DFT results

Within DFT (PBEsol), a neutral missing calcium atom (V_Ca) in Ca2MgPt4Al3 (P-4m2) (40-atom cell) is found to have a mean density of states in a window of roughly ±0.4 eV centred on EF of 0.379 states/eV per atom.
A neutral Ge-on-Ru antisite in LaNiRuGe2 (I-4m2) (25-atom cell) was studied in vdW-DF2, where its mean density of states in a window of roughly ±0.4 eV centred on EF equals 0.597 states/eV per atom.
A neutral missing nitrogen atom (V_N) (site 1 of 2) in Zr4AlN3 (P6_3/mmc) (48-atom cell) was studied in N12, where its mean density of states in a window of roughly ±0.4 eV centred on EF equals 0.318 states/eV per atom.
Chromium substituting for tungsten (Cr_W) in W4Mo5 (I4/mmm) (1 in 12) was studied in DFT (PBEsol), where its mean density of states in a window of roughly ±0.4 eV centred on EF equals 0.615 states/eV per atom.
Within DFT (PBEsol), TiCoGe (P31m) is found to have a mean density of states in a window of roughly ±0.4 eV centred on EF of 0.784 states/eV per atom, a spin polarisation in the vicinity of the Fermi level of 2.15 % and a maximum site-projected spin moment of 0.116 μB.
A neutral missing silver atom (V_Ag) (next to 10 Ag and 2 Al) in Ag7Al (C2/m) (32-atom cell) was studied in hybrid DFT (HSE06), where its mean density of states in a window of roughly ±0.4 eV centred on EF equals 0.252 states/eV per atom.
Iron substituting for cobalt (Fe_Co) (site 1 of 4) in Co3Pd2 (P-6m2) (16.7% Fe) was studied in DFT (PBEsol), where its mean density of states in a window of roughly ±0.4 eV centred on EF equals 1.110 states/eV per atom, its spin polarisation in the vicinity of the Fermi level equals -55.61 %, its net magnetic moment of the simulation cell (spin only) equals 12.58 μB and its maximum site-projected spin moment equals 2.735 μB.
Within DFT-LDA, tungsten substituting for tantalum (W_Ta) in Ta2RuCo5 (Cmmm) (1 in 8) is found to have a mean density of states in a window of roughly ±0.4 eV centred on EF of 1.113 states/eV per atom.
Within OFR2, WTiO4 (Pmc2_1) is found to have a mean density of states in a window of roughly ±0.4 eV centred on EF of 0.475 states/eV per atom.
Within rev-vdW-DF2, Hf3Pt2PdZnIn2 (Cm) is found to have a mean density of states in a window of roughly ±0.4 eV centred on EF of 0.385 states/eV per atom.
NbW4AlN6 (P3m1) was studied in DFT (r2SCAN), where its mean density of states in a window of roughly ±0.4 eV centred on EF equals 0.582 states/eV per atom.
MgScZr (P4/nmm) was studied in hybrid DFT (HSE06), where its mean density of states in a window of roughly ±0.4 eV centred on EF equals 0.714 states/eV per atom.